Within r²SCAN, Ta₃SnS₆ (P6₃/mcm) is found to have a plasma frequency of 2.36 eV, a rms Fermi velocity of 4.23 ×10⁵ m/s, a resistivity times mean free path of 37.8 ×10⁻¹⁶ Ω m², a lowest plasma frequency of 0.57 eV, a highest plasma frequency of 2.86 eV and a resistivity times mean free path along best axis of 25.8 ×10⁻¹⁶ Ω m².
Within r²SCAN, AgPd₂Ca₅ (I4/mcm) is found to have a plasma frequency of 2.82 eV, a rms Fermi velocity of 3.57 ×10⁵ m/s, a resistivity times mean free path of 24.2 ×10⁻¹⁶ Ω m², a lowest plasma frequency of 2.75 eV, a highest plasma frequency of 2.86 eV and a resistivity times mean free path along best axis of 24.1 ×10⁻¹⁶ Ω m².
Within r²SCAN, TiSe (titanium monoselenide) (P-6m2) is found to have a plasma frequency of 1.21 eV, a rms Fermi velocity of 2.39 ×10⁵ m/s, a resistivity times mean free path of 94.5 ×10⁻¹⁶ Ω m², a lowest plasma frequency of 1.17 eV, a highest plasma frequency of 1.29 eV and a resistivity times mean free path along best axis of 85.9 ×10⁻¹⁶ Ω m².
Within r²SCAN, Ti₉ScN₉ (P-1) is found to have a plasma frequency of 3.18 eV, a rms Fermi velocity of 3.16 ×10⁵ m/s, a resistivity times mean free path of 16.8 ×10⁻¹⁶ Ω m², a lowest plasma frequency of 2.77 eV, a highest plasma frequency of 3.49 eV and a resistivity times mean free path along best axis of 14.4 ×10⁻¹⁶ Ω m².
AlVNb₆ (Cmmm) was studied in r²SCAN, where its plasma frequency equals 4.09 eV, its rms Fermi velocity equals 3.45 ×10⁵ m/s, its resistivity times mean free path equals 11.1 ×10⁻¹⁶ Ω m², its lowest plasma frequency equals 3.52 eV, its highest plasma frequency equals 5.02 eV and its resistivity times mean free path along best axis equals 7.23 ×10⁻¹⁶ Ω m².
Sc₄Ge₂O (I4/mmm) was studied in r²SCAN, where its plasma frequency equals 2.58 eV, its rms Fermi velocity equals 3.41 ×10⁵ m/s, its resistivity times mean free path equals 26.2 ×10⁻¹⁶ Ω m², its lowest plasma frequency equals 2.28 eV, its highest plasma frequency equals 2.72 eV and its resistivity times mean free path along best axis equals 24.6 ×10⁻¹⁶ Ω m².
Within r²SCAN, SnZn₂Cu₆ (C2/m) is found to have a plasma frequency of 7.79 eV, a rms Fermi velocity of 11.1 ×10⁵ m/s, a resistivity times mean free path of 9.21 ×10⁻¹⁶ Ω m², a lowest plasma frequency of 7.43 eV, a highest plasma frequency of 8.07 eV and a resistivity times mean free path along best axis of 8.77 ×10⁻¹⁶ Ω m².
Within r²SCAN, W₂Ti (I4/mmm) is found to have a plasma frequency of 6.05 eV, a rms Fermi velocity of 4.81 ×10⁵ m/s, a resistivity times mean free path of 7.09 ×10⁻¹⁶ Ω m², a lowest plasma frequency of 4.20 eV, a highest plasma frequency of 6.78 eV and a resistivity times mean free path along best axis of 5.71 ×10⁻¹⁶ Ω m².
RhLa₃Te₂ (I4/mmm) was studied in r2SCAN+rVV10, where its plasma frequency equals 2.93 eV, its rms Fermi velocity equals 3.91 ×10⁵ m/s, its resistivity times mean free path equals 25.9 ×10⁻¹⁶ Ω m², its lowest plasma frequency equals 1.45 eV, its highest plasma frequency equals 3.43 eV and its resistivity times mean free path along best axis equals 20.4 ×10⁻¹⁶ Ω m².
In₅Pd₆Sc (Cmmm) was studied in r²SCAN, where its plasma frequency equals 5.28 eV, its rms Fermi velocity equals 7.57 ×10⁵ m/s, its resistivity times mean free path equals 13.8 ×10⁻¹⁶ Ω m², its lowest plasma frequency equals 4.83 eV, its highest plasma frequency equals 6.01 eV and its resistivity times mean free path along best axis equals 11.2 ×10⁻¹⁶ Ω m².
InPt₉La₂ (Cmmm) was studied in r²SCAN, where its plasma frequency equals 3.42 eV, its rms Fermi velocity equals 4.06 ×10⁵ m/s, its resistivity times mean free path equals 18.4 ×10⁻¹⁶ Ω m², its lowest plasma frequency equals 3.03 eV, its highest plasma frequency equals 3.59 eV and its resistivity times mean free path along best axis equals 16.3 ×10⁻¹⁶ Ω m².
Within r²SCAN, NiCoZr₂ (P-1) is found to have a plasma frequency of 3.72 eV, a rms Fermi velocity of 3.20 ×10⁵ m/s, a resistivity times mean free path of 12.4 ×10⁻¹⁶ Ω m², a lowest plasma frequency of 3.43 eV, a highest plasma frequency of 3.89 eV and a resistivity times mean free path along best axis of 11.4 ×10⁻¹⁶ Ω m².